Compound  System  Theory  Shortest Cu-Cu bond distance [angstrom]  Maximum Cu–Cu bond length [angstrom]  Bond length between surface Cu and adsorbate O [angstrom]
bare (111)-oriented copper surface  surface Cu atom (bonded to 9 Cu, and to O of the adsorbate; 0.1 Å above the adsorbate-free surface's top heavy atom; one of 4 alike) beside intact adsorbed O2, surface coverage 1.14 nm⁻²  r2SCAN+rVV10  2.54  2.60  2.07